DFT results

transition-state theory on rev-vdW-DF2//r2SCAN+rVV10 (no better than guessing on published processes) gives the initial uptake of Mo(CO)6 after the inhibitor HCOOH (100 Pa; a layer with a one-molecule gap in each cell wherever it stays) on clean Mo(110) compared with amorphous SiO2 with an OH density of 4.1 nm⁻² (precursor partial pressure 10 Pa) (remark: this method missed its lab check on sticking probabilities; first steps on ideal surfaces, not a film's selectivity; one patch of a glass that a learned potential made; the slab has a lower form; this approach missed its lab check on selectivity; uptake on SiO2 is rough) a log10 of the uptake rate ratio of Mo(110) to SiO2 at 150 °C of -3.8.